DFT results

We ran r²SCAN on Co3RuSc2 in No. 166 and found that its magnetization M is 0.74 Bohr magnetons per atom. When Co2O3 in No. 119 is calculated with r2SCAN+U+rVV10, the magnetization M is 0.00 Bohr magnetons per atom. When K2Nd2OTe2 in I4/mmm is calculated with r²SCAN (remark: 4f moments left out; the magnetic order is undecided), the magnetization M is 0.09 Bohr magnetons per atom. Experimentally, Co0.25Ni0.75 (alloy, fcc, Fm-3m) has a saturation moment per atom of 0.876 μB (298 K). We ran GGA-PBEsol on CoNi3 in P63/mmc and found that its magnetization M is 0.91 Bohr magnetons per atom. When Mg2Ti3O8 in P63mc is calculated with r²SCAN, the magnetization M is 0.00 Bohr magnetons per atom. We ran r2SCAN+rVV10 on GeO in No. 14 and found that its magnetization M is 0.00 Bohr magnetons per atom. We ran r²SCAN on InO5RhTi in No. 160 (remark: the magnetic order is undecided) and found that its magnetization M is 0.04 Bohr magnetons per atom. When IrOsTi3 in No. 107 is calculated with GGA-PBEsol, the magnetization M is 0.00 Bohr magnetons per atom. When CrPdSe3 in No. 10 is calculated with r2SCAN+rVV10, the magnetization M is 0.60 Bohr magnetons per atom. When BiCl5Sn in No. 29 is calculated with r2SCAN+rVV10, the magnetization M is 0.00 Bohr magnetons per atom. When AcFeO6SrTa in No. 4 is calculated with r2SCAN+U, the magnetization M is 0.00 Bohr magnetons per atom. We ran r²SCAN on LiMnNi4Ga2 in Pmmm and found that its magnetization M is 0.59 Bohr magnetons per atom. When H2Mg4O9Si2 in No. 44 is calculated with r2SCAN+rVV10, the magnetization M is 0.00 Bohr magnetons per atom. When F6PtSTi in No. 122 is calculated with r2SCAN+U+rVV10, the magnetization M is 0.00 Bohr magnetons per atom. When Ba5NiO2 in No. 2 is calculated with r²SCAN (remark: the magnetic order is undecided), the magnetization M is 0.00 Bohr magnetons per atom. When La2Te5V in No. 11 is calculated with r2SCAN+rVV10, the magnetization M is 0.00 Bohr magnetons per atom.